Q: What does HSE06 give for the (20$\bar{1}$) InSb$_{2}$S$_{4}$Cl surface (No. 12) (terminated by Cl (out of Sb$_{2}$Cl) over In, from the bulk band edges)?
A: The E$_{vac}$ − E$_{VBM}$ is 6.9 eV.

Q: What does r²SCAN give for Au migration by the interstitial mechanism in ZnTe (zinc-blende, charge -1) (remark: this method missed its lab check)?
A: The 3D migration barrier is 0.55 eV.

Task: estimate the r2SCAN+rVV10 with HSE06 band edges result for the N$_{\mathrm{Te}}$ defect in Cd$_{4}$ZnTe$_{5}$ (No. 160) (Wyckoff position 3a at (0, 0, 0.95), chemical potentials most favourable to the defect).
Answer: formation energy E$_{f}$ of the defect with charge +1 for a Fermi level at the top of the valence band 4.04 eV, formation energy E$_{f}$ of the defect with charge 0 for a Fermi level at the top of the valence band 3.30 eV and formation energy E$_{f}$ of the defect with charge -1 for a Fermi level at the top of the valence band 3.37 eV

Task: estimate the r²SCAN result for the (001) Ti$_{2}$MoC$_{3}$ surface (No. 62) (terminated by a half layer of Ti$_{2}$C$_{2}$ over Mo).
Answer: surface energy γ 2.5 J/m²

Task: estimate the r²SCAN result for the (101) surface of LaMnSbO (P4/nmm) (ending in La over MnO, from the bulk band edges).
Answer: E$_{vac}$ − E$_{VBM}$ 2.9 eV

Q: What does PBE0 give for interstitial H next to interstitial N in wurtzite AlN (P63mc) (remark: H_i–N_i(-4) may not be converged)?
A: The association energy (isolated defects minus complex) for H$_{\mathrm{i}}$[−] + N$_{\mathrm{i}}$[3−] → (H$_{\mathrm{i}}$-N$_{\mathrm{i}}$)[4−] is -0.79 eV.

Task: estimate the HSE06 result for the random-alloy phase of Ag$_{0.875}$Cu$_{0.125}$InSe$_{2}$ (No. 122).
Answer: calculated energy band gap 0.9 eV

Task: estimate the r²SCAN result for a self-localized electron in orthorhombic perovskite lead zirconium oxide (No. 55).
Answer: E$_{ST}$ 0.04 eV, energy level below the conduction band minimum 1.38 eV and lattice distortion energy 1.34 eV